Computed values

## amorphous indium gallium zinc oxide with an atomic ratio of In:Ga:Zn = 1:3:6, O atom (bonded to 1 Ga and 3 Zn; 2.69 Å from the defect) at an O vacancy holding one H (charge +1; as H on metal; the missing O was bonded to 1 In, 2 Ga and 1 Zn; nearest metals Ga at 1.8 Å, Zn at 1.9 Å, In at 2.6 Å, Ga at 2.9 Å and Ga at 3.3 Å)
LAK on r²SCAN geometries results
remark: such values missed their lab check; a learned potential made the glass; includes a lasting rearrangement of the glass
¹⁷O QCC (C_Q): -2.43 MHz

## bare Mo(110) surface, inhibitor layer of 1,2,4-triazole (bound by triazole → C2H3N3*), 1.54 nm² cell, 0.7 molecules per nm²
r²SCAN+rVV10 results
electron work function: 4.41 eV

## clean Cu(111) vs. amorphous SiO2 with 4.1 OH/nm², initial uptake of pentakis(dimethylamido)tantalum with no inhibitor, precursor at 10 Pa
transition-state theory on optB88-vdW//r²SCAN+rVV10 (no better than guessing on published processes) results
remark: r2SCAN+rVV10 missed its lab check on sticking probabilities; first steps on ideal surfaces, not a film's selectivity; one patch of a glass that a learned potential made; the slab has a lower form; this approach missed its lab check on selectivity; uptake on Cu(111) may be too high
log10(R_Cu(111)/R_SiO2) for uptake at 150 °C: 0.0
log10(R_Cu(111)/R_SiO2) for uptake at 250 °C: -0.1
log10(R_Cu(111)/R_SiO2) for uptake at 350 °C: -0.5

## clean (110)-oriented NiAl surface, surface Al atom (bonded to 6 Ni and 4 Al, and to N of the adsorbate; level with the adsorbate-free surface's top heavy atom) beside intact adsorbed Co(CO)3(NO), coverage 1.08 per nm²
r²SCAN on r²SCAN+rVV10 geometries results
ground-state Bader charge of Al: 1.82 e
Bader charge on core-ionised Al, counting the hole's positive charge: 0.58 e

## Gd-doped zinc-blende Al0.83Sc0.17N (2.08% of cations replaced), stress-free, one quasi-random Al39Sc8GdN48 cell
r²SCAN+rVV10 results
Bader charge of Al (average): 2.49 e
Bader charge of Sc (average): 1.86 e
Bader charge of Gd (average): 1.82 e
Bader charge of N (average): -2.37 e

## amorphous InGaZnO4 generated with a cooling rate of 270 K/ps, In atom (bonded to 5 O at 2.02 to 2.23 Å), defect-free, quenched sample 4
HSE06 on r²SCAN geometries results
remark: such values missed their lab check, which had only other elements; a learned potential made the glass; the sign means little, as η is near 1
indium-115 quadrupolar coupling C_Q: -207 MHz

## hydroxylated monoclinic ZrO2(-111), with 2.3 terminal OH, 2.3 bridging OH and 2.3 H2O per nm², band of the Zr-O stretch of OH bonded to Zr (3 modes per cell), 1.3 nm² cell
r²SCAN+rVV10 results
remark: such values missed their lab check in r2SCAN+rVV10; less sure, as it couples to atoms that were held
mean harmonic wavenumber weighted by IR intensity: 481 cm-1
harmonic wavenumber ν̃ of the deuterated analogue (D instead of H): 458 cm-1

## splitting of Ru(C2H4)F4* into RuF4* and C2H4* on the RuAl(100) surface with aluminum as the outermost layer
r²SCAN+rVV10//rev-vdW-DF2 results
remark: the same calculation in rev-vdW-DF2 missed its lab check; only an estimate, as no saddle converged
activation energy (E_a) relative to the adsorbed reactant state: 1.19 eV